Calculated properties

formula & symmetry & system & functional & remark & result \\
\hline
Sr$_{2}$HfSnO$_{6}$ & #12 & - & r²SCAN & doubtful & hole mass (harmonic mean over directions) 2.016 m_e \\
RbKCdO$_{2}$ & #107 & +3% equibiaxial strain in (001), other strain components zero & r²SCAN & - & hole mass (harmonic mean over directions) 2.381 m_e; median energy of the optical transitions 5.863 eV; energy relative to the unstrained cell 6.066 meV/atom; mean in-plane stress, positive in tension 1.450 GPa \\
R-Nb$_{2}$O$_{5}$ & - & +1.5% equibiaxial strain in (100), other strain components zero & GGA-PBEsol & - & hole mass (harmonic mean over directions) 2.013 m_e; energy relative to the unstrained cell 6.276 meV/atom; mean in-plane stress, positive in tension 4.562 GPa \\
Na$_{2}$MgGeS$_{4}$ & #121 & - & TASK & - & hole mass (harmonic mean over directions) 1.044 m_e \\
C$_{2}$As$_{4}$O$_{4}$Se$_{3}$ & #15 & - & optPBE-vdW & doubtful & hole mass (harmonic mean over directions) 1.106 m_e \\
BaYLiSe$_{3}$ & #11 & - & AM05 & doubtful & hole mass (harmonic mean over directions) 0.831 m_e \\
Na2CaBr4 & I4/mmm & - & r²SCAN & - & hole mass (harmonic mean over directions) 1.682 m_e \\
H4CuO2Cl2 & Pmna & - & r²SCAN+rVV10 & doubtful & hole mass (harmonic mean over directions) 3.681 m_e \\